First-principles data

isolated slab with 2 metal-atom layers built from bulk P21/c Hf0.5Zr0.5O2 in the (001) orientation, Hf and Zr in alternate planes, with 2 H2O taken up on each face per 27 Å² cell
functional: one-shot HSE06 on r2SCAN+rVV10 orbitals and geometries
remark: not checked against measurements
relative energy (references: bulk monoclinic P21/c and free H2O, 0 K): 27.4 meV per cation